Calculated properties

Crystal; Case; Theory; Calculated maximum bandgap in the neighbourhood of the Fermi energy [eV]; Calculated gap between the highest occupied and lowest unoccupied levels [eV]
WMoTe4; sheet; BLYP; 1.028; 1.028